Computed values

DFT-r2SCAN gives a Ga atom (neighbours O at 1.82, 1.83 and 1.85 Å; H at 1.63 Å; nearest metal Zn at 3.10 Å; 1.63 Å from the defect) at an O vacancy holding one H (charge +1; as H on metal; the missing O was bonded to 1 Ga and 2 Zn; nearest metals Zn at 2.1 Å, Ga at 2.2 Å, Zn at 2.5 Å, Zn at 3.3 Å and Ga at 3.8 Å) in amorphous InGaZnO₄ with a low mass density of 5.53 g cm⁻³ (remark: not checked against measurements; a learned potential made the glass; includes a lasting rearrangement of the glass; without the cell's charged background, about 0.2 eV higher per unit of positive charge; with the core hole its sign may differ) an initial-state gallium 1s core-electron binding energy minus its mean value in the film without defects of -0.21 eV and a Ga 1s binding energy shift without final-state effects, relative to the same atom in the absence of the defect of 0.47 eV.